Computed values

[r2SCAN+rVV10] rhombohedral PbGePo2 in R3m: V/N = 32.7 Å^3/atom
[PBE] Zr4TiRu6As6 in Im-3m: V/N = 16.3 Å^3/atom
[r2SCAN+rVV10] hexagonal TaMoTe2Se2 in P-6m2: V/N = 24.0 Å^3/atom
[r2SCAN+U] orthorhombic La2Ti4O11 in Cmmm: V/N = 12.4 Å^3/atom